PBE predicts that the (001) face of HfTi2V2N5 [#71] (film thickness 7.5 Å) (remark: doubtful: it includes the strain energy of another functional's geometry) has a surface energy per unit area of 2.62 J m⁻².
PBE gives the (0001) surface of SnO2 [P3221] (10.6 Å film) a surface energy per unit area of 0.46 J m⁻².
r²SCAN predicts that the (001) face of B11 TiCu (film thickness 5.8 Å) has a surface energy per unit area of 2.88 J m⁻².
PBE+D3(BJ) gives the (110) face of CsCl-type CsI [#221] (film thickness 6.4 Å) (remark: doubtful: it includes the strain energy of another functional's geometry) a surface energy per unit area of 0.20 J m⁻².
r²SCAN gives the (100) surface of C49 HfSi2 [Cmcm] (9.1 Å film) (remark: doubtful: it includes the strain energy of another functional's geometry) a surface energy per unit area of 2.05 J m⁻².
LDA predicts that the (100) face of ordered Mg0.6Zn0.4O [#12] (film thickness 8.6 Å) has a surface energy per unit area of 2.90 J m⁻².
PBE gives the (110) surface of Co2FeSi [Fm-3m] (6.0 Å film) a surface energy per unit area of 1.95 J m⁻².
PBEsol predicts that the (10-11) face of GeSb2Se2Te2 [#166] (film thickness 10.6 Å) has a surface energy per unit area of 0.29 J m⁻².
PET-MAD-S 1.6 (machine-learned potential) gives the (001) face of pyrite-type PdAs2 (film thickness 6.1 Å) a surface energy per unit area of 0.82 J m⁻².
PBEsol predicts that the (100) surface of HfWNi4 [C2/m] (3.9 Å film) has a surface energy per unit area of 2.63 J m⁻².
r2SCAN+D3(BJ) gives the (001) face of rock salt SnAs [#225] (film thickness 17.1 Å) (remark: doubtful: it includes the strain energy of another functional's geometry) a surface energy per unit area of 0.67 J m⁻².
PET-OMat-S (machine-learned potential) gives the (110) face of NaCl-type InTe (film thickness 6.7 Å) a surface energy per unit area of 0.28 J m⁻².
PET-OMat-S (machine-learned potential) gives the (11-20) face of SiC3 [#160] (film thickness 7.1 Å) a surface energy per unit area of 1.95 J m⁻².
PBEsol predicts that the (100) surface of HInO2 [Pmn21] (6.6 Å film) has a surface energy per unit area of 1.18 J m⁻².
PET-OMat-S (machine-learned potential) predicts that the (010) surface of CoNiCu [Imm2] (5.4 Å film) has a surface energy per unit area of 2.20 J m⁻².
PBEsol predicts that the (110) face of MgZrRuGa [#216] (film thickness 9.1 Å) has a surface energy per unit area of 1.42 J m⁻².
r²SCAN predicts that the (111) face of HfRh3 [#221] (film thickness 6.8 Å) (remark: doubtful: it includes the strain energy of another functional's geometry) has a surface energy per unit area of 2.30 J m⁻².
PW91 gives the (11-20) face of ordered PbS0.6Se0.2Te0.2 [#160] (film thickness 6.4 Å) (remark: doubtful: it includes the strain energy of another functional's geometry) a surface energy per unit area of 0.51 J m⁻².
PBEsol gives the (11-20) face of CSi2 [#156] (film thickness 6.4 Å) a surface energy per unit area of 1.48 J m⁻².
r2SCAN+SOC predicts that the (110) face of ordered Ba0.5Sr0.5Si2 [#20] (film thickness 20.0 Å) (remark: doubtful: it includes the strain energy of another functional's geometry) has a surface energy per unit area of 0.89 J m⁻².
PET-MAD-S 1.6 (machine-learned potential) gives the (100) face of cotunnite (PbCl2) [#62] (film thickness 11.3 Å) a surface energy per unit area of 0.44 J m⁻².
MEAM (force field) gives the (100) face of CrFe4 [#12] (film thickness 5.7 Å) a surface energy per unit area of 2.44 J m⁻².
PET-OMat-S (machine-learned potential) gives the (100) face of CoNi2Si6 [#139] (film thickness 3.8 Å) a surface energy per unit area of 1.35 J m⁻².
PBE predicts that the (11-20) face of CuCrSe2 [#160] (film thickness 3.6 Å) (remark: doubtful: it includes the strain energy of another functional's geometry) has a surface energy per unit area of 0.32 J m⁻².
PBEsol predicts that the (010) face of Pb3Sn2S5 [#12] (film thickness 6.3 Å) (remark: doubtful: it includes the strain energy of another functional's geometry) has a surface energy per unit area of 0.58 J m⁻².
PBE predicts that the (11-20) face of ordered In0.5Al0.5N [#160] (film thickness 8.3 Å) has a surface energy per unit area of 1.36 J m⁻².
PET-OMAD-S (machine-learned potential) gives the (100) surface of D022 TiAl3 [I4/mmm] (5.7 Å film) a surface energy per unit area of 1.88 J m⁻².
PET-OMAD-S (machine-learned potential) gives the (100) face of ordered SrZr0.5Ti0.5O3 [#87] (film thickness 5.6 Å) a surface energy per unit area of 0.98 J m⁻².
PBE gives the (001) surface of Ir2SbAsS2 [P21] (5.9 Å film) (remark: doubtful: it includes the strain energy of another functional's geometry) a surface energy per unit area of 1.05 J m⁻².
PBEsol+D3 gives the (10-10) face of wurtzite HgTe [#186] (film thickness 4.0 Å) a surface energy per unit area of 0.38 J m⁻².
PBE predicts that the (001) surface of MnP-type NiSi [Pnma] (11.3 Å film) has a surface energy per unit area of 1.90 J m⁻².
SevenNet-l3i5 (machine-learned potential) gives the (110) face of C11b WSi2 (film thickness 9.0 Å) a surface energy per unit area of 1.66 J m⁻².